DFT results

Calculations on the Ge1 La1 N1 Pd1(100) surface [P4/nmm, tetragonal] (7.9 Å slab) with HISS yield a calculated bandgap energy of 0.00 eV. With HSE06, we obtain for the Au4 Mg1 Y1 Zn2(11-20) surface [R-3m, rhombohedral] (9.0 Å slab) a calculated bandgap energy of 0.00 eV. With HSE06, we obtain for the Ba1 Ga2 Ni1(001) surface [Cmcm, orthorhombic] (14.1 Å slab) a calculated bandgap energy of 0.00 eV. With HSE06, we obtain for Cu3 S2 Te2 V1 [Cmm2, orthorhombic] a calculated bandgap energy of 1.31 eV. Calculations on the As1 Ga5 N2 P2(100) surface [Imm2, orthorhombic] (7.3 Å slab) with HSE06 yield a calculated bandgap energy of 1.13 eV. With HSE06, we obtain for Al4 Sc1 Y5 [P4/mmm, tetragonal] a calculated bandgap energy of 0.00 eV. Calculations on TlSe-type In0.5Ga0.5Te with HSE06 yield a calculated bandgap energy of 0.22 eV. With r2SCAN+SOC, we obtain for LaPtGa2 [Cmcm] a calculated bandgap energy of 0.00 eV. Calculations on Ba4 Bi2 O1 [I4mm, tetragonal] with HISS yield a calculated bandgap energy of 1.29 eV. With r²SCAN, we obtain for Ca1 F1 H1 [Pmc2_1, orthorhombic] a calculated bandgap energy of 5.02 eV. Calculations on the ordered Sn0.8Ge0.2Se(100) surface [I4, tetragonal] (13.9 Å slab) with r²SCAN yield a calculated bandgap energy of 0.72 eV. Calculations on Bi1 Cd2 Sb3 Sn2 [C2, monoclinic] with r²SCAN yield a calculated bandgap energy of 0.00 eV. With PBEsol, we obtain for the Ag2 Hg1 Se3 Si1 Te1(010) surface [Cm, monoclinic] (12.5 Å slab) a calculated bandgap energy of 0.79 eV. Calculations on the C3 Mo2 Ta2(010) surface [C2/m, monoclinic] (6.2 Å slab) with r²SCAN yield a calculated bandgap energy of 0.00 eV. Calculations on a (001) film of Pd2Te (about 12 Å thick, with Ni for the outermost Pd) with HSE06 yield a calculated bandgap energy of 0.00 eV. With HSE06, we obtain for the Al2 As2 Sr1(11-20) surface [P6_3/mmc, hexagonal] (4.0 Å slab) a calculated bandgap energy of 1.26 eV. Calculations on the Ga2 La5(100) surface [C2/c, monoclinic] (8.0 Å slab) with HSE06 yield a calculated bandgap energy of 0.00 eV. Calculations on B2 C1 Ni2 Sm1 [I4/mmm, tetragonal] with HSE06 yield a calculated bandgap energy of 0.00 eV. Calculations on the Cr1 Ru3(0001) surface [P6_3/mmc, hexagonal] (6.3 Å slab) with LDA+SOC yield a calculated bandgap energy of 0.00 eV. Calculations on CoAgAl [I4mm] with HSE06 yield a calculated bandgap energy of 0.00 eV. With WC, we obtain for Cu1 Mn1 O2 [I4_122, tetragonal] a calculated bandgap energy of 0.00 eV. With HSE06, we obtain for ordered LiBSe1.5S0.5 [C2, monoclinic] a calculated bandgap energy of 2.89 eV. With r²SCAN, we obtain for the Mn6 Nb7(10-11) surface [R-3m, rhombohedral] (8.4 Å slab) a calculated bandgap energy of 0.00 eV. With HISS+SOC, we obtain for the (101) surface of CoSn4 [P4/nbm] (8.3 Å film) a calculated bandgap energy of 0.00 eV.